Simulation summary

Ta2Te (#129)
functional: PBEsol + spin-orbit coupling
ωp (E ∥ a): 2.8 eV
plasma energy along the c axis: 1.8 eV

Y3PdPt2In3 (P-62m)
functional: PBEsol + spin-orbit coupling
ωp (E ∥ a): 2.8 eV
plasma energy along the c axis: 4.8 eV

LiCaPb (#187)
functional: r²SCAN
unscreened plasma energy ħω_pl: 2.6 eV
rms Fermi velocity: 0.46 ×10⁶ m/s
logarithmic moment ωln of the Eliashberg function: 11 meV
ħω̄_2: 18 meV
λ⟨ω²⟩: 95 meV²
phonon energy at 50% of the integrated e-ph coupling strength λ: 8.8 meV

Y4ZnTe3 (Cmmm)
functional: r²SCAN
unscreened plasma energy ħω_pl: 2.4 eV
rms Fermi velocity: 0.45 ×10⁶ m/s
spin-summed density of states at the Fermi energy: 0.32 per eV per atom
dimensionless electron–phonon coupling (EPC) strength λ: 0.19
transport electron-phonon coupling constant: 0.21
phonon energy at 50% of the integrated transport EPC strength λtr: 14 meV

beta-molybdenum digermanide
functional: r²SCAN
unscreened plasma energy ħω_pl: 2.2 eV
rms Fermi velocity: 0.52 ×10⁶ m/s
spin-summed density of states at the Fermi energy: 0.10 per eV per atom
dimensionless electron–phonon coupling (EPC) strength λ: 0.11
transport electron-phonon coupling constant: 0.11
phonon energy at 50% of the integrated transport EPC strength λtr: 24 meV

YAgSb2 (#129)
functional: PBEsol + spin-orbit coupling
ωp (E ∥ a): 5.0 eV
plasma energy along the c axis: 2.5 eV

Sc4RhIr2 (#166)
functional: PBEsol + spin-orbit coupling
unscreened plasma energy ħω_pl: 3.4 eV
rms Fermi velocity: 0.38 ×10⁶ m/s
spin-summed density of states at the Fermi energy: 0.55 per eV per atom
dimensionless electron–phonon coupling (EPC) strength λ: 0.24
transport electron-phonon coupling constant: 0.24
phonon energy at 50% of the integrated transport EPC strength λtr: 18 meV

δ-FeAl3Si2 (#60)
functional: r²SCAN
unscreened plasma energy ħω_pl: 2.7 eV
rms Fermi velocity: 0.37 ×10⁶ m/s
spin-summed density of states at the Fermi energy: 0.30 per eV per atom
dimensionless electron–phonon coupling (EPC) strength λ: 0.51
transport electron-phonon coupling constant: 0.52
phonon energy at 50% of the integrated transport EPC strength λtr: 26 meV

Ho3Rh9Sn3Si2 (P-62m)
functional: r²SCAN
ωp (E ∥ a): 1.3 eV
plasma energy along the c axis: 3.7 eV

TaV4W (#216)
functional: r²SCAN
unscreened plasma energy ħω_pl: 3.4 eV
rms Fermi velocity: 0.55 ×10⁶ m/s
logarithmic moment ωln of the Eliashberg function: 26 meV
ħω̄_2: 31 meV
λ⟨ω²⟩: 100 meV²
phonon energy at 50% of the integrated e-ph coupling strength λ: 31 meV

FeCoAl12 (Amm2)
functional: r²SCAN
unscreened plasma energy ħω_pl: 3.5 eV
rms Fermi velocity: 0.46 ×10⁶ m/s
spin-summed density of states at the Fermi energy: 0.33 per eV per atom
dimensionless electron–phonon coupling (EPC) strength λ: 0.39
transport electron-phonon coupling constant: 0.39
phonon energy at 50% of the integrated transport EPC strength λtr: 23 meV

Zr3Rh2PdZn3 (#189)
functional: r²SCAN
unscreened plasma energy ħω_pl: 3.5 eV
rms Fermi velocity: 0.34 ×10⁶ m/s
spin-summed density of states at the Fermi energy: 0.66 per eV per atom
dimensionless electron–phonon coupling (EPC) strength λ: 0.69
transport electron-phonon coupling constant: 0.70
phonon energy at 50% of the integrated transport EPC strength λtr: 14 meV

TmPt2Sn (#194)
functional: r²SCAN
ωp (E ∥ a): 5.5 eV
plasma energy along the c axis: 3.2 eV

Rh2Ge (#62)
functional: r²SCAN
unscreened plasma energy ħω_pl: 3.0 eV
rms Fermi velocity: 0.24 ×10⁶ m/s
spin-summed density of states at the Fermi energy: 0.81 per eV per atom
dimensionless electron–phonon coupling (EPC) strength λ: 0.48
transport electron-phonon coupling constant: 0.48
phonon energy at 50% of the integrated transport EPC strength λtr: 16 meV

PrNiGa2 (#65)
functional: r²SCAN
unscreened plasma energy ħω_pl: 4.4 eV
rms Fermi velocity: 0.49 ×10⁶ m/s
spin-summed density of states at the Fermi energy: 0.59 per eV per atom
dimensionless electron–phonon coupling (EPC) strength λ: 0.64
transport electron-phonon coupling constant: 0.70
phonon energy at 50% of the integrated transport EPC strength λtr: 12 meV

FeB-type thorium monosilicide
functional: r²SCAN
unscreened plasma energy ħω_pl: 2.8 eV
rms Fermi velocity: 0.38 ×10⁶ m/s
logarithmic moment ωln of the Eliashberg function: 14 meV
ħω̄_2: 20 meV
λ⟨ω²⟩: 190 meV²
phonon energy at 50% of the integrated e-ph coupling strength λ: 12 meV

MgRhB (#180)
functional: r²SCAN
unscreened plasma energy ħω_pl: 2.1 eV
rms Fermi velocity: 0.30 ×10⁶ m/s
logarithmic moment ωln of the Eliashberg function: 20 meV
ħω̄_2: 31 meV
λ⟨ω²⟩: 540 meV²
phonon energy at 50% of the integrated e-ph coupling strength λ: 17 meV

La12Ni6Si (#204)
functional: r²SCAN
unscreened plasma energy ħω_pl: 2.0 eV
rms Fermi velocity: 0.20 ×10⁶ m/s
logarithmic moment ωln of the Eliashberg function: 5.4 meV
ħω̄_2: 7.3 meV
λ⟨ω²⟩: 79 meV²
phonon energy at 50% of the integrated e-ph coupling strength λ: 5.0 meV

Hf3AlN (#63)
functional: PBEsol + spin-orbit coupling
unscreened plasma energy ħω_pl: 3.8 eV
rms Fermi velocity: 0.43 ×10⁶ m/s
spin-summed density of states at the Fermi energy: 0.50 per eV per atom
dimensionless electron–phonon coupling (EPC) strength λ: 0.35
transport electron-phonon coupling constant: 0.38
phonon energy at 50% of the integrated transport EPC strength λtr: 15 meV

WPt (Pmma)
functional: PBEsol + spin-orbit coupling
ωp (E ∥ a): 4.8 eV
b-axis plasma energy: 6.1 eV
plasma energy along the c axis: 2.9 eV

La3V2N6 (#139)
functional: r²SCAN
ωp (E ∥ a): 3.1 eV
plasma energy along the c axis: 0.69 eV

TiSi2-type titanium digermanide
functional: r²SCAN
unscreened plasma energy ħω_pl: 5.0 eV
rms Fermi velocity: 0.69 ×10⁶ m/s
spin-summed density of states at the Fermi energy: 0.32 per eV per atom
dimensionless electron–phonon coupling (EPC) strength λ: 0.30
transport electron-phonon coupling constant: 0.31
phonon energy at 50% of the integrated transport EPC strength λtr: 21 meV

CaGa (#63)
functional: r²SCAN
unscreened plasma energy ħω_pl: 4.2 eV
rms Fermi velocity: 0.62 ×10⁶ m/s
spin-summed density of states at the Fermi energy: 0.45 per eV per atom
dimensionless electron–phonon coupling (EPC) strength λ: 0.59
transport electron-phonon coupling constant: 0.81
phonon energy at 50% of the integrated transport EPC strength λtr: 7.9 meV

Mg2In (#189)
functional: r²SCAN
ωp (E ∥ a): 5.5 eV
plasma energy along the c axis: 7.4 eV

SrBe13 (#226)
functional: r²SCAN
unscreened plasma energy ħω_pl: 2.9 eV
rms Fermi velocity: 0.57 ×10⁶ m/s
spin-summed density of states at the Fermi energy: 0.10 per eV per atom
dimensionless electron–phonon coupling (EPC) strength λ: 0.18
transport electron-phonon coupling constant: 0.19
phonon energy at 50% of the integrated transport EPC strength λtr: 58 meV

BaCuIn2Ge (#107)
functional: r²SCAN
unscreened plasma energy ħω_pl: 4.2 eV
rms Fermi velocity: 0.75 ×10⁶ m/s
spin-summed density of states at the Fermi energy: 0.30 per eV per atom
dimensionless electron–phonon coupling (EPC) strength λ: 0.34
transport electron-phonon coupling constant: 0.32
phonon energy at 50% of the integrated transport EPC strength λtr: 12 meV

LaNi2AsN (#63)
functional: r²SCAN
ωp (E ∥ a): 3.3 eV
b-axis plasma energy: 2.8 eV
plasma energy along the c axis: 3.3 eV

Pt2SnSi2 (P63/mmc)
functional: PBEsol + spin-orbit coupling
unscreened plasma energy ħω_pl: 5.5 eV
rms Fermi velocity: 0.85 ×10⁶ m/s
logarithmic moment ωln of the Eliashberg function: 13 meV
ħω̄_2: 20 meV
λ⟨ω²⟩: 150 meV²
phonon energy at 50% of the integrated e-ph coupling strength λ: 10 meV

TiNbC2 (#123)
functional: r²SCAN
ωp (E ∥ a): 6.0 eV
plasma energy along the c axis: 6.2 eV

Mg2Pt5B (#107)
functional: PBEsol + spin-orbit coupling
unscreened plasma energy ħω_pl: 3.8 eV
rms Fermi velocity: 0.47 ×10⁶ m/s
spin-summed density of states at the Fermi energy: 0.40 per eV per atom
dimensionless electron–phonon coupling (EPC) strength λ: 0.21
transport electron-phonon coupling constant: 0.23
phonon energy at 50% of the integrated transport EPC strength λtr: 11 meV

Ni2AuSn4 (#166)
functional: r²SCAN
ωp (E ∥ a): 6.5 eV
plasma energy along the c axis: 4.2 eV

LaNiSi2 (#63)
functional: r²SCAN
ωp (E ∥ a): 4.5 eV
b-axis plasma energy: 3.2 eV
plasma energy along the c axis: 5.0 eV